DFT results

Within r²SCAN, BaSrAuGa [Amm2] is found to have a unscreened plasma energy of free electrons of 3.14 eV, a least unscreened plasma energy over polarisations of 1.86 eV, a lowest plasmon of 8.39 eV, a plasmonic quality −ε1/ε2 at 633 nm of 0.26, a sunlight absorbed by an opaque piece of 47 % and a daylight through a 10 nm film of 43 %.